First-principles data

At the TPSS level, Cu2Ni4Sb3Sn3 (R32, rhombohedral) (remark: doubtful: it includes the strain energy of another functional's geometry) shows an energy of mixing from Ni2SnSb and Cu2SnSb in the P-6m2 structure of 0.938 meV/atom.